Simulation summary

## m-HfO2, hafnium self-interstitial (Hf_i), spin state with total moment 0 μB for defect charge +4 and 1 μB for defect charge +3
HISS results
remark: an unsure charge correction; such values missed their lab check
classical (Franck-Condon) emission energy for radiative electron capture at charge +4: 1.82 eV
E_abs for electron photoemission to the conduction band from q = +3 (vertical): 3.63 eV